gas-phase dissociative ionization e⁻ + BMe2(OMe) → BMe(OMe)⁺ + CH3 + 2 e⁻ by ωB97M-V//ωB97X-D3(BJ) (remark: not checked against measurements) -> thermochemical threshold energy at 0 K 10.01 eV
the gas-phase dissociative electron attachment e⁻ + InH2(OSiMe3) → InH(OSiMe3)⁻ + H by PBE0-D3(BJ)//ωB97X-D3(BJ) (remark: not checked against measurements) -> thermochemical threshold energy at 0 K 0.84 eV
gas-phase ion-pair formation e⁻ + AlCl(NEtMe) → AlCl⁻ + NEtMe⁺ (rearranged) + e⁻ by ωB97M-V//ωB97X-D3(BJ) (remark: not checked against measurements) -> thermochemical threshold energy at 0 K 6.84 eV
gas-phase ion-pair formation e⁻ + BH2(OtBu) → BH(OtBu)⁺ + H⁻ + e⁻ by B2GP-PLYP-D3(BJ)//ωB97X-D3(BJ) (remark: not checked against measurements) -> thermochemical threshold energy at 0 K 9.48 eV
gas-phase dissociative ionization e⁻ + Zr(OiPr) → Zr⁺ + OiPr + 2 e⁻ by PBE0-D3(BJ)//ωB97X-D3(BJ) (remark: not checked against measurements; an atom's spin-orbit lowering may be too small) -> thermochemical threshold energy at 0 K 11.14 eV
O⁻ formation from gaseous NbO(NH2)2 by electron-induced ion-pair dissociation, leaving Nb(NH2)2⁺ by ωB97M-V//ωB97X-D3(BJ) (remark: not checked against measurements; unsure, as CCSD(T) disagrees) -> thermochemical threshold energy at 0 K 12.59 eV
the gas-phase dissociative electron attachment e⁻ + CrI → Cr⁻ + I by B2GP-PLYP-D3(BJ)//ωB97X-D3(BJ) (remark: not checked against measurements; includes a large, rough spin-orbit shift) -> thermochemical threshold energy at 0 K 2.25 eV
the gas-phase dissociative ionization e⁻ + TeOBr → TeO + Br⁺ + 2 e⁻ by r²SCAN-D4//ωB97X-D3(BJ) (remark: not checked against measurements) -> thermochemical threshold energy at 0 K 13.98 eV